{"compound": "L10 NiPt", "space_group": "P4/mmm", "method": "mBEEF", "theoretical electronic band gap [eV]": 0.00, "experimental value": "Pt0.5Ni0.5 (alloy, disordered fcc, Fm-3m): band gap 0 eV (a metal, no gap)"}
{"compound": "TaPt3", "space_group": "P-6m2", "method": "r2SCAN+SOC", "theoretical electronic band gap [eV]": 0.00}
{"compound": "rhombohedral NiCoIr2Sc4", "space_group": "R-3m", "system": "2/2 superlattice", "method": "HSE06", "theoretical electronic band gap [eV]": 0.00}
{"compound": "rhombohedral InHf2N", "space_group": "R-3m", "method": "PBEsol", "theoretical electronic band gap [eV]": 0.00}
{"compound": "hexagonal ordered Ba0.5Sr0.5O", "space_group": "P-6m2", "system": "3/3 superlattice", "method": "HSE06", "theoretical electronic band gap [eV]": 3.96}
{"compound": "hcp Ag", "space_group": "P63/mmc", "method": "HISS", "theoretical electronic band gap [eV]": 0.00, "experimental value": "Ag (Fm-3m): band gap 0 eV (a metal, no gap)"}
{"compound": "GaSe", "system": "2D sheet, bilayer, one layer rotated by 180°, Se over deeper-lying Se", "method": "MVS", "theoretical electronic band gap [eV]": 2.66}
{"compound": "Nb5V5Cr2", "space_group": "Pmmm", "system": "1 + 1 superlattice", "method": "optPBE-vdW", "theoretical electronic band gap [eV]": 0.00}